| compound | symmetry | system | method | remark | result |
|---|---|---|---|---|---|
| monoclinic ordered Mg$_{0.5}$Cd$_{0.5}$Te | Cm, monoclinic | antisite Te on the Cd sublattice, Wyck. 2a, frac. coords. 0.75 0 0.25 | r²SCAN+rVV10 with HSE06 band edges | - | (1-/2-) CTL above the VBM 1.64 eV; (1-/2-) CTL below the CBM 0.75 eV |
| orthorhombic LaZn$_{3}$As$_{3}$ | Pnma, orthorhombic | Mg incorporated on the La sublattice | r²SCAN with HSE06 band edges | - | (0/1-) CTL above the VBM 0.01 eV; (0/1-) CTL below the CBM 0.44 eV |
| monoclinic Y$_{4}$Ga$_{2}$O$_{9}$ | P2$_{1}$/c, monoclinic | Ga vacancy, 4e site (0.09, 0.67, 0.39) | r²SCAN with HSE06 band edges | further charges may be stable | (3+/2+) CTL above the VBM 0.91 eV; (3+/2+) CTL below the CBM 4.43 eV; (2+/1+) CTL above the VBM 0.95 eV; (2+/1+) CTL below the CBM 4.39 eV; (1+/0) CTL above the VBM 1.66 eV; (1+/0) CTL below the CBM 3.68 eV |
| wurtzite AlN | P6$_{3}$mc, hexagonal | Ge–Be defect pair (Ge$_{Al}$–Be$_{Al}$) | HSE06 | - | (1+/0) CTL above the VBM 0.46 eV; (1+/0) CTL below the CBM 5.14 eV; (0/2-) CTL above the VBM 5.19 eV; (0/2-) CTL below the CBM 0.40 eV |
| hexagonal Ba$_{3}$(BO$_{3}$)P | P6$_{3}$/mmc, hexagonal | O vacancy | HSE06 | further charges may be stable | (2+/1+) CTL above the VBM 0.21 eV; (2+/1+) CTL below the CBM 2.06 eV; (1+/0) CTL above the VBM 0.83 eV; (1+/0) CTL below the CBM 1.44 eV |
| hexagonal La$_{3}$CuGeS$_{7}$ | P6$_{3}$, hexagonal | Zr incorporated on the La sublattice | r²SCAN with HSE06 band edges | further charges may be stable | (1+/0) CTL above the VBM 1.99 eV; (1+/0) CTL below the CBM 0.71 eV |
| ErCuS2 | Pnma | interstitial H | r²SCAN with HSE06 band edges | 4f levels left out | (1+/1-) CTL above the VBM 1.62 eV; (1+/1-) CTL below the CBM 1.04 eV |
| orthorhombic ordered Cd$_{0.75}$Zn$_{0.25}$O | Pmn2$_{1}$, orthorhombic | H interstitial | DD-RSH-CAM | - | (1+/0) CTL above the VBM 1.90 eV; (1+/0) CTL below the CBM 0.01 eV |
| rhombohedral K$_{3}$Ag$_{3}$As$_{2}$ | R$\bar{3}$m, rhombohedral | antisite K on the Ag sublattice | r²SCAN+rVV10 with HSE06 band edges | - | (1+/0) CTL above the VBM 0.25 eV; (1+/0) CTL below the CBM 1.39 eV |
| RhTe6I3 | R-3c | Te vacancy | r²SCAN+rVV10 with HSE06 band edges | further charges may be stable | (2+/1+) CTL above the VBM 0.29 eV; (2+/1+) CTL below the CBM 1.14 eV; (1+/0) CTL above the VBM 0.65 eV; (1+/0) CTL below the CBM 0.78 eV; (0/2-) CTL above the VBM 1.26 eV; (0/2-) CTL below the CBM 0.17 eV |
| cubic ordered Mg$_{0.25}$Hg$_{0.75}$S | P$\bar{4}$3m, cubic | H interstitial | r²SCAN+rVV10 with HSE06 band edges | - | (1+/0) CTL above the VBM 1.36 eV; (1+/0) CTL below the CBM 0.01 eV |
| cubic GaAs | - | Mg–Ga defect pair (Mg$_{Ga}$–Ga$_{As}$) | r2SCAN | - | (3+/0) CTL above the VBM -0.25 eV; (0/1-) CTL above the VBM 0.14 eV; (1-/2-) CTL above the VBM 1.00 eV |